- monoclinic rubidium dititanate (space group C2/m, monoclinic): r2SCAN meta-GGA formation energy -2.90 eV per atom